With PBEsol+DMFT, we obtain for tetragonal NiAu4 intermetallic (#139) a calculated band-gap energy of 0.00 eV.